{"formula": "monoclinic HfO2", "sg": "P21/c", "case": "In on Hf's site next to Y on Hf's site, charge -1, spin 1/2, about C1 symmetry, nucleus: Hf with 7 O at 2.06 to 2.16 Å, 2.1 Å from the atom with the most spin", "xc": "HSE06", "remark": "this charge is never the stable one", "net unpaired spin inside the atomic Voronoi polyhedron [electrons]": -0.017, "integrated s spin density inside the atomic PAW sphere [electrons]": -0.001, "local p-channel spin population (PAW-sphere projection) [electrons]": -0.001, "d contribution to the site's PAW-sphere spin magnetisation [electrons]": -0.017}
{"formula": "gaseous SbOBr3", "case": "name: tribromooxoantimony", "xc": "binary-encounter-Bethe (BEB) theory on G0W0 levels//ωB97X-D3(BJ)", "remark": "not checked against measurements", "total electron-impact ionization cross section at 12 eV [Å²]": 0.364, "total electron-impact ionization cross section at 15 eV [Å²]": 3.02, "total electron-impact ionization cross section at 20 eV [Å²]": 7.46, "total electron-impact ionization cross section at 30 eV [Å²]": 13.0, "total electron-impact ionization cross section at 50 eV [Å²]": 17.0, "total electron-impact ionization cross section at 70 eV [Å²]": 17.5}
{"formula": "chd adsorbed on Mo(110) precovered with 1.1 PhMe per nm²", "case": "1.75 nm² cell, chd: 1,3-cyclohexadiene", "xc": "rev-vdW-DF2", "remark": "this method missed its lab check on clean surfaces", "adsorbate binding energy (negative = attractive) [eV]": -2.54}
{"formula": "disilicon dinitride oxide (Si2N2O)", "sg": "Cmc21, No. 36", "case": "Bi atom occupying a Si lattice site, net spin 0 μB at charge -1 and 1 μB at charge -2", "xc": "DD-r2SCAN", "remark": "it has rearranged away from the named sites; one charge is never the lowest (negative U); such barriers missed their lab check, and real ones can be far lower", "classical electron capture barrier at charge -1 from the configuration coordinate diagram [eV]": 0.01, "Marcus electron-capture barrier, q = -1 [eV]": 0.01}
{"formula": "a-InGaZnO (In:Ga:Zn = 2:1:2)", "case": "Ga atom (neighbours O at 1.84, 1.85 and 1.86 Å; H at 1.62 Å; nearest metal Zn at 2.95 Å; 1.62 Å from the defect) at an O vacancy holding one H (charge +1; as H on metal; the missing O was bonded to 1 In, 1 Ga and 1 Zn; nearest metals Ga at 1.9 Å, Zn at 2.2 Å, Zn at 2.7 Å, In at 3.0 Å and Ga at 3.7 Å)", "xc": "HSE06 ΔSCF on r2SCAN geometries", "remark": "not checked against measurements; a learned potential made the glass; without the cell's charged background, about 0.2 eV higher per unit of positive charge", "core-electron binding energy shift ΔCEBE of Ga 2p from the Ga mean in the defect-free film [eV]": 0.44}
{"formula": "monoclinic ZrO2", "sg": "P21/c", "case": "C on O's site next to Ge on Zr's site, charge -1, spin 1/2, on the O site with 4 Zr at a mean 2.21 Å, about C1 symmetry, nucleus: Zr with 6 O at 2.02 to 2.34 Å and 1 C at 2.32 Å, 2.32 Å from the atom with the most spin", "xc": "DD-PBE0 on HSE06 geometries", "remark": "this charge is never the stable one", "⁹¹Zr quadrupole coupling constant C_Q [MHz]": -34.7, "net unpaired spin inside the atomic Voronoi polyhedron [electrons]": 0.019}
{"formula": "magnesium and hafnium co-doped AlN, hexagonal BN-like polymorph with planarity enforced, 16.7% and 16.7% of cation sites respectively", "case": "clamped to the wurtzite phase's (0001) plane at +1% biaxial strain, one quasi-random Al32Mg8Hf8N48 cell", "xc": "r2SCAN+rVV10", "effective coordination of Al atoms": 3.7, "mean Al bond length [angstrom]": 1.875, "effective coordination of Mg atoms": 4.2, "mean Mg bond length [angstrom]": 2.022, "effective coordination of Hf atoms": 4.4, "mean Hf bond length [angstrom]": 2.042}
{"formula": "CHC(O)CCHCO adsorbed on Ir(100)", "xc": "r2SCAN+rVV10//rev-vdW-DF2", "remark": "the same calculation in rev-vdW-DF2 missed its lab check", "E_f [CH4(g)/H2O(g)/H2(g) reference] [eV]": 5.84}
{"formula": "sapphire (aluminum oxide)", "case": "Ta atom occupying an Al lattice site, charge -1, spin 3/2, about C3 symmetry, nucleus: O with 3 Al at 1.81 to 1.99 Å and 1 Ta at 2.16 Å, 2.16 Å from the atom with the most spin, mean of 3 alike", "xc": "HSE06", "oxygen-17 hyperfine interaction tensor eigenvalue closest to zero [MHz]": 1.49, "principal component of A(¹⁷O) with the second-largest magnitude [MHz]": -2.45, "principal component of A(¹⁷O) with the largest absolute value [MHz]": -3.66, "core contribution to the ¹⁷O Fermi contact term [MHz]": 1.13}
{"formula": "W(110) + 1.2 S/nm² (adsorbed on the bare surface)", "case": "reaction S(g) → S(surface), 0.85 nm² cell", "xc": "RPBE//r2SCAN+rVV10", "remark": "r2SCAN+rVV10 missed its lab check", "average reaction energy from zero to this coverage [eV]": -5.69}
{"formula": "regular arsenic-arsenic bond near the interface of Al2O3 with the arsenic-terminated (001) face of In0.5Ga0.5As", "case": "1.2 Å into the In0.5Ga0.5As from interface 1, the upper As-terminated (001) face of In0.5Ga0.5As against Al2O3, total charge 0, reaction: among the atoms of As-As + NH3, a step that breaks As-Al, O-Al and N-H and forms As-H", "xc": "HSE06 + transition-state theory with a kT/h prefactor", "remark": "one path at one site in one model; a more direct path may be much lower; the reactants have a lower arrangement; not checked against measurements", "log10(k_f/s⁻¹) with zero-point energy correction at 125 °C": 0.0, "log10(k_f/s⁻¹) with zero-point energy correction at 400 °C": 5.5}
{"formula": "gas-phase dissociative electron attachment e⁻ + MoO2H(iPr-amd) → Mo(O)H(iPr-amd)⁻ + O", "case": "iPr-amd: N,N'-diisopropylacetamidinato", "xc": "B2GP-PLYP-D3(BJ)//ωB97X-D3(BJ)", "remark": "not checked against measurements", "reaction threshold energy from thermochemistry at 0 K [eV]": 6.08}